## bare Ge(100) slab with p(2×2) buckled dimer rows, etch step CCl4(g) → CCl3 (on 1 Ge) + Cl (on 1 Ge) (CCl4 breaking its C-Cl bond), 1.28 nm² cell
transition-state theory on rev-vdW-DF2//r2SCAN+rVV10 results
remark: not checked against measurements
log10 of the rate per vacant site in s⁻¹ for barrier crossing from the gas phase, 1 Torr and 600 °C: 4.0
log10 of the rate constant (s⁻¹) from the adsorbed state at 25 °C: 11.1
log10 of the rate constant (s⁻¹) from the adsorbed state at 250 °C: 11.9
log10 of the rate constant (s⁻¹) from the adsorbed state at 600 °C: 12.3

## H-passivated Si(001)-(2×1) with +3.0% biaxial in-plane strain, reaction SiCl2(g) + H* → SiHCl2* (insertion in a surface bond) at a surface Si atom, 2.51 nm² cell
transition-state theory on ωB97M-V//r2SCAN+rVV10 with a CCSD(T) cluster correction results
remark: not checked against measurements
log₁₀ of the rate of crossing the barrier from the gas, per free site, in s⁻¹, at p = 1 Torr and T = 400 °C: -0.4
log₁₀ of the rate of crossing the barrier from the gas, per free site, in s⁻¹, at p = 1 Torr and T = 600 °C: 0.1
log₁₀ of the rate of crossing the barrier from the gas, per free site, in s⁻¹, at p = 1 Torr and T = 800 °C: 0.5
log₁₀ of the rate of crossing the barrier from the gas, per free site, in s⁻¹, at p = 1 Torr and T = 1000 °C: 0.7
log10 of the rate constant in s⁻¹ from the adsorbed state at 400 °C: 6.7
log10 of the rate constant in s⁻¹ from the adsorbed state at 600 °C: 7.9